DFT results

Compound; Case; Theory; Remark; Result
surface reaction HCHO_ads → HCO_ads + H_ads on RuAl(110), Al/Ru termination; -; rev-vdW-DF2; -; "C–H distance in the transition state, breaking bond 1.44 Å; imaginary frequency of the transition state (magnitude, rigid slab) 607 cm-1; Bader charge on the adsorbate in the transition state (net) -0.91 e"
the reaction (CH3)2NNH2* → CH3N(CH2)NH2* + H* on Ru(0001) precovered with 1.9 (MeCp) per nm²; 1.59 nm² cell; rev-vdW-DF2; -; "C–H distance in the transition state, breaking bond 1.41 Å; imaginary frequency of the transition state (magnitude, rigid slab) 843 cm-1; Bader charge on the adsorbate in the transition state (net) -0.04 e; E_ZPE(TS) − E_ZPE(IS) -0.15 eV"
reaction Ir(CH2CHCHCH2)(Cp)* → Ir(cyclo[CCHCHCHCH])(CH2CHCHCH2)* + H* on Ir(211) precovered with 7.7 O per nm²; supercell area of 1.82 nm²; rev-vdW-DF2; -; "C–H distance in the transition state, breaking bond 1.49 Å; imaginary frequency of the transition state (magnitude, rigid slab) 1010 cm-1; Bader charge on the adsorbate in the transition state (net) 0.46 e; E_ZPE(TS) − E_ZPE(IS) -0.21 eV"
*CH3OH → *CH2OH + *H on Rh(211) predosed with chlorine to 5.6 atoms nm⁻²; supercell area of 1.07 nm²; rev-vdW-DF2; the barrier may be too high, as the path starts above the reactants' lowest state; "C–H distance in the transition state, breaking bond 1.56 Å; imaginary frequency of the transition state (magnitude, rigid slab) 856 cm-1; Bader charge on the adsorbate in the transition state (net) 0.13 e; E_ZPE(TS) − E_ZPE(IS) -0.17 eV"
elementary step HCOOH(ad) → COOH(ad) + H(ad) on acac-modified Mo(110) (ligand density 2.3 nm⁻²); 1.75 nm² cell, acac: acetylacetonate; rev-vdW-DF2; "the layer has a lower arrangement that the search missed; the saddle is mainly another motion than the bond's breaking"; "C–H distance in the transition state, breaking bond 1.20 Å; imaginary frequency of the transition state (magnitude, rigid slab) 213 cm-1; Bader charge on the adsorbate in the transition state (net) -0.81 e; E_ZPE(TS) − E_ZPE(IS) -0.06 eV"
the reaction Ni(CH2CHCH2)2* → Ni(CH2CHCH2)(CH2CCH2)* + H* on Ni-terminated δ-Ni2Si(100) (axes b < a < c) precovered with 7.6 H per nm²; 1.05 nm² cell; rev-vdW-DF2; "the layer rearranges into a higher form than its reference, and a lower one may exist; the barrier may be too low, as DFT didn't follow the whole path"; "C–H distance in the transition state, breaking bond 1.86 Å; imaginary frequency of the transition state (magnitude, rigid slab) 416 cm-1; Bader charge on the adsorbate in the transition state (net) -0.28 e; E_ZPE(TS) − E_ZPE(IS) -0.15 eV"
reaction Ni(Me-amd)2* → Ni(CH3NC(CH3)NCH2)(Me-amd)* + H* on Al/Ni-terminated NiAl(110) precovered with 21.9 Ni per nm²; 1.64 nm² cell, Me-amd: N,N'-dimethylacetamidinate; rev-vdW-DF2; the program warned about an electronic state; "C–H distance in the transition state, breaking bond 1.54 Å; imaginary frequency of the transition state (magnitude, rigid slab) 926 cm-1; Bader charge on the adsorbate in the transition state (net) -0.17 e; E_ZPE(TS) − E_ZPE(IS) -0.17 eV"
the reaction Co(tmeda)* → Co(CH3N(CH2)CH2CH2N(CH3)CH3)* + H* on Co/Si-terminated CoSi2(110); tmeda: tetramethylethylenediamine; rev-vdW-DF2; -; "C–H distance in the transition state, breaking bond 1.56 Å; imaginary frequency of the transition state (magnitude, rigid slab) 891 cm-1; Bader charge on the adsorbate in the transition state (net) -0.03 e; E_ZPE(TS) − E_ZPE(IS) -0.21 eV"
elementary step Zr(C2H5)F3* → Zr(C2H4)F3* + H* on D0₂₃-type ZrAl3(110) with Al termination; -; rev-vdW-DF2; the barrier may be too low, as DFT didn't follow the whole path; "C–H distance in the transition state, breaking bond 1.60 Å; imaginary frequency of the transition state (magnitude, rigid slab) 571 cm-1; E_ZPE(TS) − E_ZPE(IS) -0.12 eV"
elementary step CH2CHCH* + * → CHCHCH* + H* on Pt(111); -; rev-vdW-DF2; -; "C–H distance in the transition state, breaking bond 1.54 Å; imaginary frequency of the transition state (magnitude, rigid slab) 808 cm-1; Bader charge on the adsorbate in the transition state (net) -0.03 e; E_ZPE(TS) − E_ZPE(IS) -0.13 eV"
reaction Cu(acac)2* → Cu(CH3C(O)CHC(CH2)O)(acac)* + H* on Al-terminated θ-CuAl2(001) precovered with 16.4 H per nm²; 1.83 nm² cell, acac: acetylacetonate; rev-vdW-DF2; "the barrier may be too high, as the path starts above the reactants' lowest state; the surface itself rearranges; the layer rearranges into a higher form than its reference, and a lower one may exist; may include a further rebuilding of the surface"; "C–H distance in the transition state, breaking bond 1.61 Å; imaginary frequency of the transition state (magnitude, rigid slab) 872 cm-1; Bader charge on the adsorbate in the transition state (net) -2.54 e; E_ZPE(TS) − E_ZPE(IS) -0.15 eV"
reaction Ti(C6H6)* → Ti(cyclo[CCHCHCHCHCH])* + H* on Si/Ti-terminated C54-TiSi2(131) (axes a < b < c); -; rev-vdW-DF2; -; "C–H distance in the transition state, breaking bond 1.75 Å; imaginary frequency of the transition state (magnitude, rigid slab) 985 cm-1; Bader charge on the adsorbate in the transition state (net) 0.20 e; E_ZPE(TS) − E_ZPE(IS) -0.15 eV"
surface reaction CH3CH2CH3_ads → CH3CHCH3_ads + H_ads on Ti5Si3(0001), Si/Ti termination; -; rev-vdW-DF2; the program warned about an electronic state; "C–H distance in the transition state, breaking bond 1.50 Å; imaginary frequency of the transition state (magnitude, rigid slab) 863 cm-1; E_ZPE(TS) − E_ZPE(IS) -0.16 eV"